DFT (r2SCAN) gives orthorhombic CaMg5Ga2 (space group Immm) a real part ε_1 of the complex permittivity for 633 nm light of -12 and an imaginary dielectric function ε_2(633 nm) of 29.